Simulation summary

Compound, Space group, Case, Functional, Remark, Result
Cs2SrMnI2Br4, I4/mmm, -, LDA+U, -, largest on-site spin moment 4.555 μ_B
Ba2AuCu, Fm-3m, lattice fixed to that of Ca2AuCu, HSE, -, calculated bandgap energy 0.0 eV
KGaGeSe2S2, C2, -, GGA-PBEsol, -, hole effective mass (harmonic mean over directions) 1.587 m_e; Voigt–Reuss–Hill shear modulus 11.25 GPa; VRH Young's modulus 28.44 GPa; highest zone-center phonon frequency of the computed cell 374.0 cm-1; mixing enthalpy with respect to I-4 KGaGeS4 and I-4 KGaGeSe4 2.572 meV atom⁻¹; Poisson's ratio (Hill) 0.264
ordered ZrTa1.5Nb1.5O6, P1, -, GGA-PBEsol, doubtful, static k value 15